First-principles data

Crystal & Symmetry & Case & Functional & Calculated E_gap [eV] \\
\hline
SnWS2Se2 & C2/m & - & HSE06 & 0.00 \\
NiNa2CuO4 & P2/m & - & r²SCAN & 0.00 \\
C₂₂H₁₂N₂O₂S & P1̄, no. 2 & - & DD-r²SCANH & 2.51 \\
double perovskite Cs₂NaYBr₆ & - & (001)-plane biaxial strain: -0.8% & PBE0@PBE & 6.42 \\